Simulation summary

With PBEsol, we obtain for ilmenite-type zinc metatitanate a hole mass (harmonic mean over directions) of 1.424 m_e.
With optB88-vdW, we obtain for trigonal ordered In₀.₅Ga₀.₅Se in P3m1 a hole mass (harmonic mean over directions) of 0.199 m_e.
With PBEsol, we obtain for hexagonal Al₂BN₃ in P6₃mc a hole mass (harmonic mean over directions) of 0.788 m_e.
Calculations on monoclinic InAl₂AsP₂ in Cm with PBE yield a hole mass (harmonic mean over directions) of 0.245 m_e, a shear modulus (Hill average) of 39.03 GPa, a Young's modulus (Hill average) of 98.68 GPa, a Poisson's ratio (Hill average) of 0.264 and a Vickers hardness (empirical estimate) of 5.894 GPa.